MnAl12 (Im-3): calculated and measured properties

Lattice constant a: calculated: DFT-PBEsol 7.421 Å; DFT (r2SCAN) 7.408 Å | experiment: 7.5 Å (1/0 cubic approximant)